crystal & space group & case & experiment & theory & result \\
\hline
Ca2ZnN2 & I4/mmm, tetragonal & -0.8% biaxial strain in the (001) plane & - & PET-MAD-S 1.6 (machine-learned potential) & strain energy Es 1.134 meV atom⁻¹; average in-plane normal stress (+ tensile, − compressive) -1.454 GPa \\
zinc blende ZnS & F-43m, cubic & +1.5% uniaxial strain along [001] & unstrained ZnS (α, cubic, F-43m): density = 4.09 g/cm³ (293 K) & PBEsol & density 4.190 g cm⁻³; ⟨dNN⟩ 2.323 Å; smallest first-neighbour distance of sulfur 2.323 Å; longest S bond length in the first coordination shell 2.323 Å; average lateral strain -0.559 % \\
CaF2-type PtGa2 & - & on the lattice of AuGa2 & - & PBEsol & ⟨dNN⟩ 2.634 Å; mean distance d_avg of the 8 nearest atoms from the Pt site 2.634 Å \\
rock-salt KCl & Fm-3m & - & band gap = 8.48 eV (NaCl structure) & PBE0 & calculated band gap 7.35 eV \\